DFT-r2SCAN predicts that NaGaSiO4 in P63 has an electron mass m* in the basal (ab) plane of 0.46 m₀ and an effective electron mass in the c direction of 0.48 m₀.
DFT-r2SCAN gives Cs2Rb2P2O7 in C2/m an average atomic basin volume of cesium from Bader analysis of 33.2 Å3, an average atomic basin volume of rubidium from Bader analysis of 25.4 Å3, an average atomic basin volume of phosphorus from Bader analysis of 3.0 Å3 and an average atomic basin volume of oxygen from Bader analysis of 17.6 Å3.
DFT-r2SCAN predicts that Sc6Mg5Sn in Cmmm has an intraband plasma frequency of 2.14 eV, an rms Fermi velocity ⟨v_F²⟩^(1/2) of 2.34 ×10⁵ m/s, a product of electrical resistivity ρ and carrier mean free path λ of 27.6 ×10⁻¹⁶ Ω m², a smallest intraband plasma frequency of 1.96 eV, a largest principal plasma frequency of 2.37 eV and a product of resistivity and electron mean free path along the most favourable axis of 23.7 ×10⁻¹⁶ Ω m².
DFT-r2SCAN gives Cr5Ir6Ga in Immm a calculated energy gap of 0.00 eV.